ZrS2 (P63mc), As substituting for S (site 1 of 2), 1 in 16 | TASK | largest local magnetic moment (spin contribution): 0.310 Bohr magnetons
Fe4PtNi3 (R3m), (11-20) surface, 3.8 Å film | DFT-PBEsol (remark: doubtful: the cells may differ in a second way, such as a distortion that only some of them made, so their differences needn't come from the stated change) | largest local magnetic moment (spin contribution): 3.023 Bohr magnetons
aluminum manganese tungsten oxide Al2MnWO8 (Cmmm), (100) surface plane, d_slab = 9.3 Å | HISS | largest local magnetic moment (spin contribution): 3.604 Bohr magnetons
gadolinium oxide GdO2 (C2/m), (010) surface plane, d_slab = 7.8 Å | DFT-HSE06 | largest local magnetic moment (spin contribution): 6.914 Bohr magnetons
beta-Si3N4 (P63/m), Nb substituting for Si, 8.33% Nb | DFT-r2SCAN (remark: doubtful: differences from other cells or methods may come from unequal k-meshes, smearings or other settings) | largest local magnetic moment (spin contribution): 0.458 Bohr magnetons
MnTeMoO6 (P21212), sheet, 1 monolayer | rVV10 (remark: not the ground state) | largest local magnetic moment (spin contribution): 4.222 Bohr magnetons
RaCrS2 (P4/nmm), (001) surface, 9.1 Å film | DFT-HSE06 | largest local magnetic moment (spin contribution): 3.490 Bohr magnetons
potassium uranium bromide K2UBr6 (Fm-3m) | PBEsol+U+SOC | largest local magnetic moment (spin contribution): 1.594 Bohr magnetons | maximum absolute m_orb over all atomic sites: 3.535 Bohr magnetons
Ni-Fe compound NiFe (I41/amd), (001) surface plane, d_slab = 12.4 Å | DFT-HSE06 | largest local magnetic moment (spin contribution): 3.409 Bohr magnetons
cadmium cobalt fluoride CdCo2F6 (P-31m), (10-10) surface plane, d_slab = 17.9 Å | LDA+U | largest local magnetic moment (spin contribution): 2.757 Bohr magnetons
vanadium tin sulfide VSnS4 (P21/c), (001) surface plane, d_slab = 6.2 Å | vdW-DF-cx | largest local magnetic moment (spin contribution): 0.937 Bohr magnetons
vanadium tungsten molybdenum telluride V2WMoTe8 (P3m1) | rVV10 (remark: doubtful: the moment doesn't fit the electron count, so bands are partly filled on this k-mesh) | largest local magnetic moment (spin contribution): 1.039 Bohr magnetons
InYAl2N4 (P3m1), neutral Y vacancy, under +3% of biaxial strain in the (0001) plane (on the ordered crystal's own axes), 32-atom cell | OFR2 | largest local magnetic moment (spin contribution): 0.530 Bohr magnetons
double perovskite Ca2ScOsO6, (010) surface plane, d_slab = 5.6 Å | DFT-HSE06 (remark: not the ground state) | largest local magnetic moment (spin contribution): 1.449 Bohr magnetons
Mg8Al4Ta4SeN15 (P1) | rMS-RPBEl | largest local magnetic moment (spin contribution): 0.464 Bohr magnetons
Sr3SiO5 (strontium oxyorthosilicate) (P4/ncc), Re at the Sr position (6-fold site), 1 in every 12 substituted | DFT-PBEsol (remark: doubtful: two programs disagree under PBEsol) | largest local magnetic moment (spin contribution): 2.359 Bohr magnetons